Simulation summary

Task: estimate the hybrid DFT (HSE06) result for Lu1 Ni2 Ru4 Y5 [I4/mmm].
Answer: volume 19.2 Å³/atom

Q: What does DFT-PBEsol give for Co1 Fe1 Ni4 Pt4 [P4mm]?
A: The volume is 12.5 Å³/atom.

Q: What does hybrid DFT (HSE06) give for Pd1 Tl6 [P4/mmm]?
A: The volume is 28.0 Å³/atom.

Task: estimate the PET-OMAD-S (machine-learned potential) result for Pd2 Si1 Y1 [P6_3/mmc].
Answer: volume 17.6 Å³/atom

Q: What does DFT-PBEsol give for Hf1 S3 Zr1 [C2/m]?
A: The volume is 19.3 Å³/atom.

Task: estimate the DFT-PBEsol result for Ga2 In2 S1 Te3 [Cm].
Answer: volume 24.9 Å³/atom

Q: What does DFT-PBEsol give for Ag1 Co2 Ru1 [P3m1]?
A: The volume is 12.8 Å³/atom.

Q: What does DFT (LDA) give for Al1 Ba2 O6 Ru1 [Fm-3m] (remark: not the ground state; doubtful)?
A: The volume is 11.8 Å³/atom.

Task: estimate the r2SCAN+D3(BJ) result for Hf1 S3 Se3 Ti1 Zr1 [R3].
Answer: volume 22.7 Å³/atom

Q: What does hybrid DFT (HSE06) give for CsAu2P [Cmcm]?
A: The volume is 32.4 Å³/atom.

Q: What does hybrid DFT (HSE06) give for Co3 Ni5 [Cmmm]?
A: The volume is 11.1 Å³/atom.

Q: What does PET-OMat-S (machine-learned potential) give for Ga2 Mn3 Zn2 [C2/m]?
A: The volume is 13.9 Å³/atom.

Task: estimate the PET-MAD-S 1.6 (machine-learned potential) result for Al7 Ca3 Mg2 [C2/m].
Answer: volume 21.5 Å³/atom

Q: What does r2SCAN+D3(BJ) give for ordered WS1.5Te0.5 [Cm]?
A: The volume is 20.0 Å³/atom.

Task: estimate the DFT-PBEsol result for K2Ca2AsP [P4mm].
Answer: volume 31.3 Å³/atom

Q: What does DFT-PBEsol give for Co1 Nb3 Ru2 Si3 [Amm2]?
A: The volume is 14.0 Å³/atom.

Q: What does SG4 give for Cd1 Mg4 Zn1 Zr4 [Cmmm]?
A: The volume is 20.8 Å³/atom.

Q: What does MACE-MPA-0 (machine-learned potential) give for L10 manganese aluminum (remark: doubtful: it relaxed to a cell whose proportions differ from the given one's by over 8%)?
A: The volume is 13.3 Å³/atom.

Q: What does EAM (force field) give for Pd4 Pt5 [Immm]?
A: The volume is 14.8 Å³/atom.

Q: What does DFT-PBEsol give for Ti3Ni4Ge2SnSi [Imm2]?
A: The volume is 14.0 Å³/atom.

Task: estimate the DFT-PBEsol result for V16AlIn [C2/m].
Answer: volume 13.6 Å³/atom

Q: What does DFT-PBEsol give for Ag1 Au4 Ni1 [P4/mmm]?
A: The volume is 15.8 Å³/atom.

Task: estimate the DFT-PBEsol result for Ni2 Si2 Ti1 [P4/nmm].
Answer: volume 12.6 Å³/atom

Task: estimate the DFT-PBEsol result for Cr1 Ta3 [P4/mmm].
Answer: volume 16.0 Å³/atom